Computed values

Calculations on tetragonal ThCoBN in P4/nmm, No. 129 with r²SCAN yield an average QTAIM atomic volume of Th of 18.5 Å^3, an average QTAIM atomic volume of Co of 11.3 Å^3, an average QTAIM atomic volume of B of 6.7 Å^3 and an average QTAIM atomic volume of N of 12.9 Å^3.